First-principles data

Q: What does ωB97X-D3(BJ) give for the pre-reaction complex of the gas-phase protolysis NbBr₅ + CH₃OH → Nb(CH₃O)Br₄ + HBr (singlet)?
A: The entropy minus the summed entropies of the isolated reactants, all at 1 bar and 298 K is -150.7 J/(mol K) and the sum of Hirshfeld atomic charges Σq over the fragment from reactant 1 is -0.17 e.